DFT results

Task: estimate the r2SCAN result for a (110)-oriented surface of Sc₂Zr₂Ag [I4/mmm, No. 139] (d_slab = 9.0 Å).
Answer: E_vac − E_F 3.4 eV

Q: What does r2SCAN+SOC give for a (001)-oriented surface of PtAu₅Cu₆ [Immm, No. 71] (d_slab = 11.8 Å)?
A: The E_vac − E_F is 4.8 eV.

Task: estimate the PBEsol result for the (101) surface of Sc2HfRu3 [P4/mmm] (6.0 Å film).
Answer: E_vac − E_F 3.6 eV

Q: What does PBEsol give for a (001) thin film of Y₅AuTe₄ (ca. 9 Å thick, in the ordered crystal's own setting, outermost Y sites occupied by Sc)?
A: The E_vac − E_F is 3.5 eV.